Calculated properties

Calculations on Pt-doped ferromagnetic Ni(100) (one Ni site substituted, 3.4 Å below the surface) with rev-vdW-DF2 (remark: this method missed its lab check on pure metals) yield an E_f(Pt_Ni) vs. solid Pt and FM bulk Ni of -0.13 eV and a seg. energy (ref. like site at depth 5.2 Å, negative favors this site) of -0.01 eV. Calculations on an O atom (bonded to 3 In and 1 Zn at 2.06 to 2.33 Å) in a-InGaZnO (In:Ga:Zn = 2:3:1) (no defects, quench #4) with r²SCAN with semicore states (remark: such values missed their lab check; a learned potential made the glass) yield a ¹⁷O quadrupole coupling C_Q (eQV_zz/h) of 2.62 MHz.